Simulation summary

Within r2SCAN+rVV10, the band of the Si-O stretch of OH bonded to Si (the higher in wavenumber of 2 such; one mode per cell) at the reacting site before the step Al-O-H* + Hf(NMe2)4 → Al-O-Hf(NMe2)3* + HNMe2 (earlier: AlMe3 monomer binds at O-H and loses Me as CH4, then H2O replaces the grafted group's Me with OH, releasing CH4 (twice)) on α-cristobalite SiO₂(101) surface with 4.9 single silanol groups per nm² (cell area 1.6 nm²) (remark: not checked against measurements) is found to have a per-cell infrared absorption intensity for light polarized normal to the surface of 95 km/mol.